F6 Li3 Mo1 (P-3c1, No. 165) was studied in harmonic phonons (r²SCAN+U, with PBEsol+U's Born charges), where its lowest ω_opt(Γ) (r2SCAN+U, < 0 if imaginary) equals 73 cm^-1, its highest Γ-point phonon frequency without LO-TO splitting (r2SCAN+U) equals 594 cm^-1, its lowest phonon frequency at cell-doubling wave vectors (r2SCAN+U, negative if imaginary) equals 43 cm^-1, its largest imaginary phonon frequency (r2SCAN+U, reported as negative, 0 if none) equals 0 cm^-1, its highest r2SCAN+U phonon frequency equals 619 cm^-1 and its average phonon frequency (r2SCAN+U) equals 308 cm^-1.
Within harmonic phonons (r²SCAN+U, with PBEsol+U's Born charges), Co1 Ni4 O5 (I4/m, No. 87) is found to have a lowest ω_opt(Γ) (r2SCAN+U, < 0 if imaginary) of 197 cm^-1, a highest Γ-point phonon frequency without LO-TO splitting (r2SCAN+U) of 490 cm^-1, a lowest phonon frequency at cell-doubling wave vectors (r2SCAN+U, negative if imaginary) of 124 cm^-1, a largest imaginary phonon frequency (r2SCAN+U, reported as negative, 0 if none) of 0 cm^-1, a highest r2SCAN+U phonon frequency of 570 cm^-1 and an average phonon frequency (r2SCAN+U) of 319 cm^-1.
Co2 F3 Li6 Ni1 O6 (C2/m, No. 12) was studied in harmonic phonons (r²SCAN+U, with PBEsol+U's Born charges), where its lowest ω_opt(Γ) (r2SCAN+U, < 0 if imaginary) equals 140 cm^-1, its highest Γ-point phonon frequency without LO-TO splitting (r2SCAN+U) equals 660 cm^-1, its lowest phonon frequency at cell-doubling wave vectors (r2SCAN+U, negative if imaginary) equals 19 cm^-1, its largest imaginary phonon frequency (r2SCAN+U, reported as negative, 0 if none) equals 0 cm^-1, its highest r2SCAN+U phonon frequency equals 690 cm^-1 and its average phonon frequency (r2SCAN+U) equals 386 cm^-1.